r2SCAN run on CuHgF5 [P-1], neutral Hg vacancy (VHg), 28-atom simulation cell finished: calculated E_gap (HOMO-LUMO) = 0.000 eV
PBEsol run on BeP2 [C2/c], Mg substituting for P (site 2 of 5), 1 in 32 finished: calculated E_gap (HOMO-LUMO) = 0.000 eV
WC run on Si3Ge2Sn [Pm], Pb dopant on a Si site (PbSi) (site 5 of 6), on 1 of 12 sublattice sites finished: calculated E_gap (HOMO-LUMO) = 0.000 eV
HSE06 run on K2Cd3SnP4 [P1], neutral interstitial Cu (Cu_i), 30-atom simulation cell finished: calculated E_gap (HOMO-LUMO) = 0.000 eV
PBEsol run on lithium niobate-type zinc metagermanate, Co dopant on a Zn site (CoZn), on 1 of 8 sublattice sites finished: calculated E_gap (HOMO-LUMO) = 0.000 eV
r2SCAN run on cubic palladium diselenide, Ta dopant on a Pd site (TaPd), on 1 of 8 sublattice sites finished: calculated E_gap (HOMO-LUMO) = 0.000 eV
LDA run on Ge7S3SeTe3 [P1], neutral S self-interstitial (S_i), 70-atom simulation cell finished: calculated E_gap (HOMO-LUMO) = 0.000 eV
HSE06 run on In5P2Sb3 [Cm], neutral P vacancy (VP) (site 1 of 2), 40-atom simulation cell finished: calculated E_gap (HOMO-LUMO) = 0.000 eV
LDA run on orthorhombic cadmium diphosphide, Ti dopant on a Cd site (TiCd), on 1 of 8 sublattice sites finished: calculated E_gap (HOMO-LUMO) = 0.086 eV
rVV10 run on Bi8Se5Cl [Cm], closely spaced dopants finished: calculated E_gap (HOMO-LUMO) = 0.000 eV
r²SCAN0 run on Sr8AuAs5 [I-4], La dopant on a Sr site (LaSr) (site 2 of 2), on 1 of 16 sublattice sites finished: calculated E_gap (HOMO-LUMO) = 1.048 eV, net spin magnetic moment per cell = 1 μB
HSE06 run on PbCdSn2Te4 [P2/m], neutral antisite Te on the Pb sublattice (TePb), 32-atom simulation cell finished: calculated E_gap (HOMO-LUMO) = 0.000 eV
HSE06 run on In4NAs3 [P2_1], Fe dopant on an In site (FeIn) (site 2 of 4), on 1 of 16 sublattice sites finished: calculated E_gap (HOMO-LUMO) = 0.000 eV, net spin magnetic moment per cell = 3 μB, max. atomic spin moment ms = 3.437 μB
GAM run on In4Al2N5P [P3m1], C substituting for N (site 5 of 5), 1 in 15 finished: calculated E_gap (HOMO-LUMO) = 0.000 eV
r2SCAN run on In4GaAlN6 [R3], neutral In vacancy (VIn) (site 2 of 2), 24-atom simulation cell finished: calculated E_gap (HOMO-LUMO) = 0.000 eV
MS0 run on Ge7Si7C2 [P1] finished: calculated E_gap (HOMO-LUMO) = 0.000 eV
r²SCAN+SOC run on In2PSb [P1], Bi dopant on a Sb site (BiSb) (site 2 of 2), on 1 of 9 sublattice sites finished: calculated E_gap (HOMO-LUMO) = 0.055 eV
DD-r²SCANH run on Ba2HfTe4 [P2_1/m], vanadium dopant on a Hf site, on 1 of 4 sublattice sites finished: calculated E_gap (HOMO-LUMO) = 1.822 eV, net spin magnetic moment per cell = 1 μB, max. atomic spin moment ms = 1.422 μB
SCAN+rVV10 run on Cd3Hg3SeTe5 [P1], neutral Cd vacancy (site 3 of 3), 24-atom cell finished: calculated E_gap (HOMO-LUMO) = 0.000 eV
PBEsol run on stannite Cu2HgSiTe4, Pd dopant on a Si site (PdSi), on 1 of 4 sublattice sites finished: calculated E_gap (HOMO-LUMO) = 0.000 eV
BEEF-vdW run on Sn6Ge5Si5 [P3m1], In dopant on a Ge site (InGe) (site 1 of 5), on 1 of 15 sublattice sites finished: calculated E_gap (HOMO-LUMO) = 0.000 eV
vdW-DF3-opt2 run on SnSi4 [Cm], B dopant on a Si site (BSi) (site 2 of 5), on 1 of 24 sublattice sites finished: calculated E_gap (HOMO-LUMO) = 0.000 eV
LDA run on InSbTe2 [P4/mmm] finished: calculated E_gap (HOMO-LUMO) = 0.000 eV
PBEsol run on In3Ga2As4Sb [R3m], Ge dopant on a Ga site (GeGa) (site 2 of 2), on 1 of 8 sublattice sites finished: calculated E_gap (HOMO-LUMO) = 0.000 eV
HSE06 run on Mg2Hg5Te7 [Cm], In dopant on a Hg site (InHg) (site 1 of 5), on 1 of 15 sublattice sites finished: calculated E_gap (HOMO-LUMO) = 0.000 eV
CAM-B3LYP run on Cd3ZnSeTe3 [Pmm2], Sb dopant on a Cd site (SbCd) (next to 1 Se and 3 Te), on 1 of 12 sublattice sites finished: calculated E_gap (HOMO-LUMO) = 3.183 eV, net spin magnetic moment per cell = 1 μB, max. atomic spin moment ms = 0.461 μB
HSE06 run on PbSn5Se6 [C2/m] (remark: doubtful: the cell's symmetry or starting geometry may have kept it from a lower structure) finished: calculated E_gap (HOMO-LUMO) = 0.033 eV
LDA run on B20 ruthenium monosilicide, Ta dopant on a Ru site (TaRu), on 1 of 16 sublattice sites finished: calculated E_gap (HOMO-LUMO) = 0.000 eV
CAM-B3LYP run on Si35C34O [P3] (remark: doubtful) finished: calculated E_gap (HOMO-LUMO) = 2.738 eV
r2SCAN run on chalcopyrite-type zinc tin antimonide, Fe dopant on a Sn site (FeSn), on 1 of 8 sublattice sites finished: calculated E_gap (HOMO-LUMO) = 0.000 eV
r2SCAN run on lanthanum zirconate (La2Zr2O7) [Fd-3m], Fe dopant on a Zr site (FeZr), on 1 of 8 sublattice sites finished: calculated E_gap (HOMO-LUMO) = 0.400 eV
PBEsol run on Fe3Sn7 [Im-3m], neutral Fe vacancy (VFe), 40-atom simulation cell finished: calculated E_gap (HOMO-LUMO) = 0.000 eV